Task: estimate the rev-vdW-DF2 result for chain-C6 adsorbed on Mo(321) (chain-C6: a chain of bare carbon atoms).
Answer: minimum bond length from adsorbed-species carbon to surface molybdenum 2.12 Å and longest C-C bond length in the adsorbate 1.51 Å